Simulation summary

r2SCAN shifted to the HSE06 gap run on Na3YSc2S6 (space group C2/m) finished: refractive index n for 589 nm light polarised normal to (001) = 2.29, index of refraction along b at a wavelength of 589 nm = 2.47, n_a(589 nm) = 2.47
r2SCAN shifted to the HSE06 gap run on AuTeO4 (space group C2/m) finished: refractive index (589 nm, 21° from c) = 2.08, n (λ = 589 nm, E at 61° to a) = 2.34, index of refraction along b at a wavelength of 589 nm = 2.56
r2SCAN shifted to the HSE06 gap + spin-orbit coupling run on trigonal PbB12H12 (space group P31c) finished: ordinary-ray index of refraction at a wavelength of 589 nm = 2.02, refractive index along the c axis at 589 nm = 2.03
r2SCAN+U shifted to the HSE06 gap run on triclinic Cu2MnZr8(PO4)12 (space group P-1) finished: n (λ = 589 nm, E at 14° to a) = 1.70, refractive index (589 nm, 44° from c) = 1.70, refractive index at 589 nm in a direction 30° from the b axis = 1.71
r2SCAN+rVV10 shifted to the HSE06 gap run on monoclinic C8H9F2N3O4 (space group P21) finished: n (λ = 589 nm, E at 35° to a) = 1.58, index of refraction along b at a wavelength of 589 nm = 1.73, refractive index (589 nm, 23° from c) = 1.76
r2SCAN shifted to the HSE06 gap run on Li3GaRh2O6 (space group C2/m) finished: refractive index n for 589 nm light polarised normal to (001) = 2.09, n_a(589 nm) = 2.31, index of refraction along b at a wavelength of 589 nm = 2.32
r2SCAN+rVV10 shifted to the HSE06 gap run on monoclinic sodium lithium protactinium selenide Na2LiPaSe4 (space group P2/m) finished: refractive index (589 nm, 45° from c) = 2.45, index of refraction along b at a wavelength of 589 nm = 2.75, n (λ = 589 nm, E at 27° to a) = 2.82
r2SCAN+rVV10 shifted to the HSE06 gap run on triclinic C18H20CuN2O4 (space group P-1) finished: refractive index at 589 nm in a direction 32° from the b axis = 1.54, refractive index (589 nm, 39° from c) = 1.88, n (λ = 589 nm, E at 41° to a) = 2.11
r2SCAN+rVV10 shifted to the HSE06 gap run on rhombohedral AlSiTe (space group R-3m) finished: ordinary-ray index of refraction at a wavelength of 589 nm = 3.28, refractive index along the c axis at 589 nm = 3.09
r2SCAN shifted to the HSE06 gap + spin-orbit coupling run on monoclinic potassium actinium bismuth selenide K3Ac2BiSe6 (space group C2/m) finished: refractive index n for 589 nm light polarised normal to (001) = 2.56, index of refraction along b at a wavelength of 589 nm = 2.80, n_a(589 nm) = 2.81
r2SCAN+rVV10 shifted to the HSE06 gap run on monoclinic C18H20O8P2Pb (space group C2) finished: index of refraction along b at a wavelength of 589 nm = 1.72, refractive index (589 nm, 21° from c) = 1.78, n (λ = 589 nm, E at 31° to a) = 1.85
r2SCAN+rVV10 shifted to the HSE06 gap run on monoclinic CH4N6 (space group P21/c) finished: n (λ = 589 nm, E at 7° to a) = 1.50, index of refraction along b at a wavelength of 589 nm = 1.82, refractive index at 589 nm approximately along c* = 1.84
r2SCAN+rVV10 shifted to the HSE06 gap run on 1T-Gd2CBr2 finished: ordinary-ray index of refraction at a wavelength of 589 nm = 2.51, refractive index along the c axis at 589 nm = 2.73
r2SCAN+U+rVV10 shifted to the HSE06 gap run on KFeCl3 (space group C2/m) finished: refractive index (589 nm, 33° from c) = 1.67, index of refraction along b at a wavelength of 589 nm = 1.71, n (λ = 589 nm, E at 32° to a) = 1.73
r2SCAN shifted to the HSE06 gap + spin-orbit coupling run on monoclinic rubidium potassium lead fluoride Rb2KPb2F7 (space group C2/m) finished: n (λ = 589 nm, E at 5° to a) = 1.63, index of refraction along b at a wavelength of 589 nm = 1.63, refractive index at 589 nm approximately along c* = 1.64
r2SCAN+rVV10 shifted to the HSE06 gap run on orthorhombic indium tin bromide In3SnBr5 (space group P212121) finished: n_a(589 nm) = 2.81, index of refraction along b at a wavelength of 589 nm = 2.73, refractive index along the c axis at 589 nm = 2.85
r2SCAN+U shifted to the HSE06 gap run on Co2(SO4)3 (space group P-1) finished: n(589 nm, E nearly ⊥ ac) = 1.98, refractive index (589 nm, 38° from c) = 2.14, n (λ = 589 nm, E at 13° to a) = 2.27
r2SCAN shifted to the HSE06 gap run on trigonal K3PaSi2O8 (space group P-3m1) finished: ordinary-ray index of refraction at a wavelength of 589 nm = 1.69, refractive index along the c axis at 589 nm = 1.70
r2SCAN+rVV10 shifted to the HSE06 gap run on monoclinic C6H6N2O (space group P21/c) finished: n (λ = 589 nm, E at 22° to a) = 1.54, index of refraction along b at a wavelength of 589 nm = 1.93, refractive index (589 nm, 29° from c) = 1.96
r2SCAN shifted to the HSE06 gap run on Li6Ir2O7 (space group P-1) finished: refractive index at 589 nm in a direction 28° from the b axis = 1.89, n (λ = 589 nm, E at 45° to a) = 2.15, n (λ = 589 nm, E at 46° to a) = 2.67
r2SCAN shifted to the HSE06 gap run on trigonal BaPtSeO6 (space group P312) finished: ordinary-ray index of refraction at a wavelength of 589 nm = 2.18, refractive index along the c axis at 589 nm = 1.98
r2SCAN+U shifted to the HSE06 gap run on trigonal thallium barium cerium bromide TlBaCeBr6 (space group P-31c) finished: ordinary-ray index of refraction at a wavelength of 589 nm = 1.72, refractive index along the c axis at 589 nm = 1.68
r2SCAN+rVV10 shifted to the HSE06 gap run on monoclinic C10H13ClN2O4 (space group P21) finished: n (λ = 589 nm, E at 32° to a) = 1.66, index of refraction along b at a wavelength of 589 nm = 1.70, refractive index (589 nm, 24° from c) = 1.92
r2SCAN+rVV10 shifted to the HSE06 gap run on C12H16N2O4S (space group C2) finished: refractive index along the c axis at 589 nm = 1.58, index of refraction along b at a wavelength of 589 nm = 1.76, refractive index n at 589 nm for polarisation normal to (100) = 1.82